Calculated properties

Q: What does HSE06 without dispersion (on r2SCAN+D4's structures) give for tetradymite-type Bi2Te2Se in #166 (scheme: MBD-FI, parts: layers)?
A: The HSE06 interlayer binding energy without van der Waals correction is 1.4 meV/Å².

Q: What does the tool for HSE06 with many-body dispersion give for tetragonal Hf3Se2 in #139 (scheme: MBD-FI, parts: layers)?
A: The HSE06 interlayer binding energy without van der Waals correction is 0.0 meV/Å².